First-principles data

Si(111) surface with each topmost Si atom bonded to one F atom, etch step (*Si)3SiF + HCl(g) → (*Si)2SiClF + *SiH (HCl breaking the Si-Si back bond), 1.15 nm² surface cell / HSE06-D3(BJ)//r2SCAN+rVV10 (remark: not checked against measurements) / adsorption energy ΔE_ads of the unreacted species (more negative = more strongly bound) -0.11 eV / E(product) − E(separated reactants) -0.05 eV
clean GaN(11-20) surface, reaction Be (adatom) + Ga (top layer) → Be (top layer) + Ga (adatom) (an adatom's exchange into the top layer), 1.14 nm² surface cell / RPBE//r2SCAN+rVV10 (remark: not checked against measurements) / barrier height 0.61 eV / E_a,rev 2.63 eV
12-cation-layer rutile (P42/mnm) TiO₂(001) slab in vacuum, adsorbate-free / r2SCAN+rVV10 (remark: not checked against measurements; the k-mesh can miss a band edge) / E_vac − E_CBM(bulk) averaged over both faces 3.75 eV
(011) surface of ferroelectric orthorhombic HfO₂ (Pca2_1), polar axis c, with water at a chemical potential of -1.0 eV from a free molecule's energy at 0 K, lowest termination found, mean of both sides, with H⁺ taken off on the polarization's positive face and H⁺ added on its negative one / r2SCAN+rVV10 (remark: this method missed its lab check) / surface energy 1.20 J/m²
[Co(NH₃)₃(OH)(H₂O)₂]²⁺ dissolved in water, octahedral, S = 0 / B3LYP-D4/C-PCM with no outer waters / highest vibrational wavenumber in the harmonic approximation 3799 cm-1
vacancy of Ba paired with a vacancy of O at the 180° domain wall on (100) in tetragonal BaTiO3, biaxially clamped to SrTiO₃ along a and b, one defect of charge 0 per 65 Å² of wall, on sites (0, 0, 0) and (-0.5, -0.5, 0) of the nonpolar prototype cell, wall translated as a flat plane / PBEsol on r2SCAN+rVV10 geometries (remark: not checked against measurements; the defect partly reverses its neighbours) / energy barrier for the DW to step through the point defect, easy direction of motion 0.181 eV / barrier to the wall stepping through the defect in the less favorable direction 0.193 eV / highest overall energy barrier for domain-wall motion past the defect in the easier direction 0.363 eV / largest overall uphill energy for the domain wall to get past the defect, harder of the two directions 0.393 eV
amorphous InGaZnO₄ quenched at 3 K/ps, Zn atom (bonded to 4 O at 1.91 to 2.10 Å), defect-free, melt-quenched sample 5 / HSE06 on r2SCAN geometries (remark: such values missed their lab check; a learned potential made the glass) / ⁶⁷Zn NMR quadrupolar coupling parameter C_Q -25.5 MHz
adsorbed cyclo-CH(CH₂CH₃)CH₂CH₂CH₂CH₂ on the (111) surface of rhodium / optB88-vdW//rev-vdW-DF2 (remark: the same calculation in rev-vdW-DF2 missed its lab check) / adsorption energy E_ads (negative = bound) -1.00 eV / formation energy referenced to gas-phase CH₄ and H₂ 3.65 eV
alpha-quartz SiO2 (P3221), B on Si's site next to P on Si's site, charge +1, spin 1/2, about C1 symmetry, nucleus: P with 4 O at 1.51 to 1.54 Å, part of the defect, 3.87 Å from the atom with the most spin / hybrid DFT (HSE06) (remark: the isotropic part lacks core polarization) / ³¹P isotropic hyperfine interaction a_iso -2.82 MHz / anisotropic part of the ³¹P hyperfine tensor, (A∥ − a_iso)/2 0.38 MHz
Al3Y (P63/mmc), Al on Y's site / PBEsol + dilute-defect thermodynamics (remark: not checked against measurements) / E_f,eff (low T, stoichiometric composition) 1.56 eV
gas-phase reaction e + RuH₂Cl → RuH₂ + Cl⁺ + 2e / PBE0-D3(BJ)//ωB97X-D3(BJ) (remark: not checked against measurements; a species has a lower, rearranged form) / thermochemical threshold E_th(0 K) 16.36 eV
clean W(110), reaction Hf(NMe2)4 → C8H23HfN4* + H* (by C-H scission; Hf(NMe2)4 = tetrakis(dimethylamido)hafnium) at a full inhibitor layer of chlorotrimethylsilane (bound by SiMe3Cl → SiC3H9* + Cl*; 2.0 per nm²), less one molecule per cell,, 1.48 nm² surface unit cell, gas-phase pressure of 10 Pa / transition-state theory on r2SCAN+rVV10 (remark: not checked against measurements; an unconfirmed saddle; assumes that the H is carried off; the inhibitors move aside, over an unknown barrier; with estimated vibrations) / common logarithm of the net per-site reaction rate in s⁻¹ at 150 °C, competition from other reactions ignored 4.1 / common logarithm of the net per-site reaction rate in s⁻¹ at 250 °C, competition from other reactions ignored 4.1 / common logarithm of the net per-site reaction rate in s⁻¹ at 350 °C, competition from other reactions ignored 4.0
4H-SiC(0001), with one H on each top Si atom, after replacing 3.1 H per nm² by F, 0.98 nm² surface cell / RPBE//r2SCAN+rVV10 (remark: on the hexagonally stacked one of this polytype's two terraces; r2SCAN+rVV10 missed its lab check on level shifts) / vacuum-level shift ΔE_vac from the unmodified surface, with the slab-interior potential as reference 0.53 eV
Ga-substituted m-phase Hf₀.₅Zr₀.₅O₂ (P21/c) with a Ga cation fraction of 6.25% and a compensating O-vacancy fraction of 1.56%, fully relaxed, single Hf₁₅Zr₁₅Ga₂O₆₃ SQS / DFT-LDA (remark: not checked against measurements) / tr(ε_∞)/3 5.08
MoO(CH₂CHCH₂) adsorbate on Mo(321) / optB88-vdW//rev-vdW-DF2 (remark: the same calculation in rev-vdW-DF2 missed its lab check) / formation energy ΔE_f with respect to solid molybdenum and gaseous CH₄, H₂O and H₂ -0.11 eV
B1-phase GaN with In occupying 8.33% of cation sites, fully relaxed, single Ga₄₄In₄N₄₈ SQS / HSE06 on r2SCAN+rVV10 geometries (remark: not checked against measurements) / VBO vs. wurtzite phase, anion-site alignment 0.08 eV / conduction band edge position relative to the wurtzite conduction band edge, aligned at the anions -0.98 eV
aqueous cleavage of the B-N bond of B(OH)2-NHB(NH2)2 (a cluster model of boron nitride) by HF, microsolvated by 3 extra waters, 1 mol/L etchant, associative route / DLPNO-CCSD(T)/CBS//B3LYP-D4 plus ωB97M-V/SMD solvation (remark: this method missed its lab check; the change with temperature is unreliable) / base-10 logarithm of the per-bond Eyring rate in s⁻¹ at 80 °C and an etchant concentration of 1 mol L⁻¹ 1.1
non-crystalline In–Ga–Zn oxide with [In]:[Ga]:[Zn] = 2:1:1, Zn atom (with a share of the trapped electrons; neighbours O at 1.92, 2.00 and 2.18 Å; nearest metal Ga at 2.34 Å; 4.05 Å from the defect) at interstitial H (charge -1; as a hydroxyl; nearest metals Ga at 2.4 Å, In at 2.7 Å, In at 2.7 Å, In at 2.8 Å and In at 2.8 Å) / DFT (r2SCAN) (remark: such values missed their lab check; a learned potential made the glass; metals trap two of the electrons, and in HSE06 such forms are almost never as stable as charge +1; the sign means little, as η is near 1) / ⁶⁷Zn NMR quadrupolar coupling parameter C_Q -25.5 MHz / asymmetry parameter of the nuclear quadrupole interaction 0.97
(2×2)-O_hcp/Ru(0001) at θ_O = 0.25, N atom (in C6H18HfN3; bonded to 2 C and Hf; one of 2 alike) of the adsorbed product of the step Hf(NMe2)4 → Hf(NMe2)3* + NMe2*, surface coverage 0.99 nm⁻² / RPBE ΔSCF on r2SCAN+rVV10 geometries (remark: not checked against measurements; the product may have lower forms; the hole is probably overscreened in this small cell) / N 1s core-level shift (CLS) referenced to N with 2 C and one Hf as neighbors in the free Hf(NMe2)4 molecule, with the adsorbate-free substrate's work function added -0.15 eV
non-crystalline In–Ga–Zn oxide with [In]:[Ga]:[Zn] = 1:3:6, Zn atom (bonded to 4 O; 3.48 Å from the defect) at an O vacancy holding one H (charge -1; as H on metal; the missing O was bonded to 1 In and 2 Zn; nearest metals Zn at 1.8 Å, In at 2.1 Å, Zn at 2.8 Å, Zn at 2.8 Å and Zn at 3.0 Å) / DFT (r2SCAN) (remark: such values missed their lab check; a learned potential made the glass; it may ionize in a larger cell; metals trap two of the electrons, and in HSE06 such forms are almost never as stable as charge +1) / ⁶⁷Zn NMR quadrupolar coupling parameter C_Q 24.7 MHz / asymmetry parameter of the nuclear quadrupole interaction 0.51
a free-standing (100) film of 8 cation layers cut from polar orthorhombic (Pca21) ZrO2, polar axis c, bare / HSE06 on r2SCAN+rVV10 geometries (remark: not checked against measurements) / surface energy per unit area (mean of both faces) 1.38 J m⁻² / E_rel (reference: bulk monoclinic P21/c) 339.7 meV per cation / bulk energy difference ΔE, parent phase minus monoclinic (P21/c) phase 62.7 meV per cation / abs. face-to-face vacuum-level offset 0.00 eV
Bi atom adsorbed on free-standing defective graphene with a tetravacancy, one C and its first-neighbour shell being absent / rev-vdW-DF2 on r2SCAN+rVV10 geometries (remark: not checked against measurements; assumes that the spin changes freely) / cross-layer diffusion barrier starting at the landing site 2.72 eV
amorphous In-Ga-Zn oxide (In:Ga:Zn = 1:4:1), Ga atom (bonded to 4 O; 3.33 Å from the defect) at an O vacancy holding two H (charge +2; as one H on metal and a hydroxyl; the missing O was bonded to 1 In and 2 Ga; nearest metals Ga at 1.6 Å, Ga at 2.0 Å, In at 2.6 Å, Ga at 3.2 Å and Ga at 3.3 Å) / DFT (r2SCAN) (remark: such values missed their lab check; a learned potential made the glass) / ⁷¹Ga C_Q 16.4 MHz / asymmetry parameter of the nuclear quadrupole interaction 0.52
gas-phase silylation Ru(EtCp)(dmpd) + SiH4 → Ru(SiH3)(dmpd) + EtCpH, EtCpH: 1-ethylcyclopentadiene, dmpd: 2,4-dimethylpentadienyl / r2SCAN-D4//ωB97X-D3(BJ) (remark: not checked against measurements) / enthalpy of reaction at 298 K 252.8 kJ mol⁻¹